Computed values

Task: estimate the r2SCAN+rVV10 result for the ligand transfer F* + NbCl5 → Cl* + NbFCl4, which hands Cl to a top Zn atom (originally bonded to 4 F and 1 O) on fluorinated wurtzite ZnO(10-10) with 11.9 F/nm² (surface area of 1.34 nm² per cell) (remark: the surface is metastable, as it has a lower form).
Answer: length of the new Cl-Zn bond in the product 2.29 Å

Q: What does r2SCAN+rVV10 give for the ligand transfer F* + TiCl4 → Cl* + TiFCl3, which hands Cl to a top Zn atom (originally bonded to 5 F) on ZnF2 (110) surface (surface area of 1.65 nm² per cell)?
A: The length of the new Cl-Zn bond in the product is 2.29 Å.